HSE06@PBE gives tetragonal Li2ICl (P4/mmm) a calculated bandgap energy of 5.49 eV.
r²SCAN0 predicts that BeZnS2 (P-4m2) (+0.5% uniaxial strain along [100]) has a calculated bandgap energy of 5.03 eV.